Calculated properties

r²SCAN ΔSCF on r²SCAN+rVV10 geometries predicts that a surface Al atom (bonded to F and 4 O, and to F of the adsorbate; 1.9 Å below the adsorbate-free surface's top heavy atom) beside intact adsorbed hexafluorobutadiene on amorphous Al2O3 with 7.2 F per nm² (coverage 0.90 per nm²) (remark: its lab check passed, but had no case like this; one small patch, and a learned potential made the glass; the surface is metastable, as it has a lower form) has an Al 2p3/2 binding energy shift relative to the substrate peak of 0.88 eV, an initial-state contribution to the Al 2p3/2 core-level shift relative to the substrate peak of 0.71 eV and a final-state contribution to the Al 2p3/2 core-level shift relative to the substrate peak of 0.17 eV.
r²SCAN ΔSCF on r²SCAN+rVV10 geometries predicts that a surface Al atom (bonded to 3 N and F; 1.8 Å below the adsorbate-free surface's top heavy atom; one of 2 alike) beside intact adsorbed EtOH on AlN(0001) with 0.75 F per top-layer Al atom (adsorbed at an areal density of 1.00/nm²) (remark: its lab check passed, but had no case like this; the slab has an unscreened polarization field; the slab's own field lowers the top's lines by roughly 0.55 eV against the substrate's; a bond of the surface opens) has an Al 2p3/2 binding energy shift relative to the substrate peak of 1.00 eV and an initial-state contribution to the Al 2p3/2 core-level shift relative to the substrate peak of 0.73 eV.